{"formula": "α-cristobalite SiO₂(101) surface with 4.9 single silanol groups per nm²", "case": "band of the bend of CH bonded to two C and Ru (mixed with the C-C stretch of CH bonded to two C and Ru; the 4th highest in wavenumber of 5 such; 2 modes per cell) at the reacting site before the step O-Ru(C5H5)* + HCOOH → O-Ru(O2CH)* + CpH (earlier: RuCp2 binds at O-H and loses Cp as CpH), 1.6 nm² cell", "xc": "r²SCAN+rVV10", "remark": "such values missed their lab check in r2SCAN+rVV10", "intensity-weighted harmonic frequency ΣI_iω_i/ΣI_i [1/cm]": 994, "harmonic frequency of the deuterated isotopologue (D replacing H) [1/cm]": 770}